Simulation summary

compound & symmetry & case & theory & remark & result \\
\hline
LuO8S2Tl & R-3, No. 148 & - & r2SCAN+rVV10 & without LO-TO splitting & top zone-centre optical mode 1275 cm-1 \\
KSbSn & P63mc, No. 186 & - & r2SCAN+rVV10 & - & crystal density 4.31 g cm⁻³; decomposition energy (negative if stable) -38 meV/atom; cohesive energy 2.82 eV/atom \\
F2H2O2Si & P21/c, No. 14 & gap: G0W0 & the Bethe-Salpeter equation (on r2SCAN's bands, from G0W0's gap) & - & calculated optical gap (first bright exciton, based on the G₀W₀ band gap) 9.74 eV \\
CuORb & I4/mmm, No. 139 & - & r2SCAN+rVV10 & - & pressure coefficient of the mean refractive index 16.88 10⁻³ per GPa; highest photoelastic stress coefficient 17.3 per TPa; maximum acousto-optical figure of merit n⁶p²/(ρv³) for longitudinal sound waves 17 10⁻¹⁵ s³/kg; max. Brillouin FOM (n⁷p²/ρv) 245.4 10⁻⁹ m² s/kg \\
F2OP2Si & P1, No. 1 & - & an independent-particle absorption spectrum (r2SCAN+rVV10, shifted to HSE06's gap) & - & birefringence at 589 nm 0.480; refractive index at a wavelength of 589 nm 2.44; calculated absorption onset offset E_onset − E_g 0.00 eV \\
B5Ru2W & P-6m2, No. 187 & - & DFT (LDA) & - & R(58.4 nm) from TDDFT 41.1 %; R(30.4 nm) from TDDFT 0.86 %; TDDFT absorption depth at 58.4 nm 5.7 nm; TDDFT absorption depth at 30.4 nm 24.3 nm \\
Na6OSe2 & I4/mmm & - & HSE06+D3 & - & calculated bandgap energy 2.84 eV \\
Cs2Hg3Sn2S8 & P-1 & - & r2SCAN+rVV10 & - & formation energy per atom -0.67 eV/atom \\
BaNiF6 & R-3 & - & DFT-r2SCAN & - & crystal density 4.87 g cm⁻³; decomposition energy (negative if stable) -145 meV/atom; cohesive energy 4.27 eV/atom \\
GaN2P & Cc, No. 9 & - & DFT-HSE06 & - & decomposition energy (negative if stable) 73 meV/atom \\
Ba2HgPt & Fm-3m, No. 225 & - & DFT-r2SCAN & - & crystal density 8.87 g cm⁻³; decomposition energy (negative if stable) 112 meV/atom; cohesive energy 3.19 eV/atom; electronic density of states at the Fermi level N(E_F) 0.82 per eV per atom \\
AlNaS2 & R-3m, No. 166 & - & DFT-r2SCAN & - & crystal density 2.65 g cm⁻³; decomposition energy (negative if stable) 41 meV/atom; cohesive energy 4.02 eV/atom \\
MoSiTc2 & Fm-3m, No. 225 & - & DFT-PBEsol & - & ρ(300 K) for 8 nm × 8 nm wire 43.6 uOhm cm \\
Ga2Hg3Mg6 & Ibam, No. 72 & - & DFT-r2SCAN & - & crystal density 6.47 g cm⁻³; decomposition energy (negative if stable) 54 meV/atom; cohesive energy 1.73 eV/atom; electronic density of states at the Fermi level N(E_F) 0.32 per eV per atom \\
Al6Cu5Ni & P-3m1, No. 164 & - & time-dependent r2SCAN & - & TDDFT principal electron energy-loss peak position 18.1 eV \\
scandium oxychloride & Pmmn, No. 59 & - & r2SCAN+rVV10, averaged at 300 K & - & average hole effective mass 2.02 mₑ \\